| Compound | Symmetry | Theory | Electron effective mass [m_e] |
|---|---|---|---|
| monoclinic HgMgZn<sub>4</sub>S<sub>4</sub>Se<sub>2</sub> | Cm | r2SCAN meta-GGA | 0.17 |
| orthorhombic BiSeI (bismuth selenide iodide) | Pnma | r2SCAN meta-GGA | 0.33 |
| Cu6In3ScGa2O12 | P-31m | DFT (PBEsol) | 0.50 |
| monoclinic ordered BaI<sub>1.25</sub>Cl<sub>0.75</sub> | Pm | DFT (PBEsol) | 0.66 |